Compound	Space group	Method	Result
NdC6N9	Cmcm	r²SCAN	m*h,∥c 5.9 mₑ; effective hole mass parallel to a 6.6 mₑ; hole effective mass along the b axis 50 mₑ
Cs2NpBr4F2	C2/m	r²SCAN+rVV10	hole effective mass along the b axis 11 mₑ; hole mass 4° off the ab-plane normal 15 mₑ; mh at 4° to [100] 31 mₑ
Ba4Tc3O10	I4/mmm	r²SCAN	basal-plane hole effective mass 1.5 mₑ
Na2CaPbCl6	R3	r²SCAN+rVV10	basal-plane hole effective mass 4.8 mₑ; m*h,∥c 15 mₑ
Ba4GeI4	C2/m	r²SCAN+rVV10	hole effective mass along the b axis 0.67 mₑ
LaTa7O19	P-6c2	r²SCAN	basal-plane hole effective mass 14 mₑ; m*h,∥c 6.8 mₑ
Na3HoTm2S6	C2/m	r²SCAN	effective hole mass parallel to a 0.68 mₑ; hole effective mass along the b axis 0.69 mₑ; mh* (⊥ ab plane) 3.6 mₑ
Co2(SO4)3	Pbcn	r²SCAN+U	hole effective mass along the b axis 4.0 mₑ; effective hole mass parallel to a 7.8 mₑ; m*h,∥c 10 mₑ